monoclinic Mg3TiO2(BO3)2 in P2_1/m was studied in r2SCAN, where its bulk modulus equals 133 GPa.
Within r2SCAN, tetragonal Sc3CoIn2 in P4/mmm is found to have a net moment of 0.08 μB/atom.
LiBa3Ir2O9 in P63/mmc was studied in r2SCAN, where its energy to give off O2 equals 3.39 eV per molecule and its mass that the first step gives off as O2 equals 5.1 %.
orthorhombic Zr2TiN in Immm was studied in r2SCAN (remark: −2.62 eV on another face), where its adsorption energy of OH by r2SCAN equals -2.401 eV.
rhombohedral Li4Pd3Ga in R-3m was studied in r2SCAN, where its shear modulus equals 22 GPa and its Young's modulus equals 59 GPa.
Within G₀W₀@r2SCAN (with r2SCAN's spin-orbit coupling added), K3NaSe2 in P21/m is found to have a calculated least direct gap by G0W0 with spin-orbit coupling of 3.96 eV and a calculated excess of the least direct gap over the band gap by G0W0 with spin-orbit coupling of 0.00 eV.
Within r2SCAN, Hf3Fe2Si3 in Cmcm is found to have a shear modulus of 100 GPa and a Young's modulus of 248 GPa.
orthorhombic PdGeS in Pca2_1 was studied in a fit to the RPA's screening (on r2SCAN's bands), where its inverse range of the screening equals 1.36 Å⁻¹.